Q: What does PBEsol give for S replacing Si at the N-terminated TiN(111)/C54 TiSi2(001) coincidence interface (one solute in every 1.38 nm², 7:19 surface cells coincident, 4.2° twist, TiN lattice strained by -3.1% and -3.6%, axes ordered from a (shortest) to c (longest)) (remark: not checked against measurements; an idealized interface, with no sites tried inside the TiN)?
A: The minimum segregation energy over all sites, relative to a substitutional site in bulk TiSi2 (negative if bound) is -0.45 eV.

Task: estimate the HSE06 on r2SCAN+rVV10 geometries result for Hf0.75Zr0.25O2 in the tetragonal P42/nmc structure with Sc replacing 12.5% of the cations, charge-balanced by vacancies on 3.12% of the O sites (0 GPa, Hf21Zr7Sc4O62 quasirandom supercell, single configuration) (remark: not checked against measurements).
Answer: computed electronic band gap (counting any defect levels) 5.79 eV

Q: What does PBEsol on HSE06 geometries give for the fluorine interstitial complexed with gallium-site cadmium in gallium nitride (GaN) (charge -1, spin 1/2, about C1 symmetry, nucleus: N with 3 Ga at 1.88 to 2.02 Å and 1 Cd at 2.52 Å, with the most spin)?
A: The a_iso(¹⁴N) is 17.6 MHz, the nitrogen-14 anisotropic hyperfine parameter (A∥ − a)/2 is 26.9 MHz, the ¹⁴N nuclear quadrupole coupling constant is 3.25 MHz and the net spin within the atom's Voronoi cell is 0.572 electrons.

Q: What does DD-PBE0 on HSE06 geometries give for a substitutional tellurium dopant complexed with a substitutional gallium dopant in silicon (Si) (charge 0, spin 1/2, about C3v symmetry, nucleus: Si with 4 Si at 2.36 Å, 4.48 Å from the atom with the most spin, mean of 3 alike, the higher in isotropic coupling's size of 2 such) (remark: the cell is far too small for this state; sensitive to the k-mesh; the isotropic part lacks core polarization)?
A: The ²⁹Si isotropic hyperfine coupling constant is -22.9 MHz and the A_dip(²⁹Si) (A∥ = A_iso + 2A_dip) is 0.06 MHz.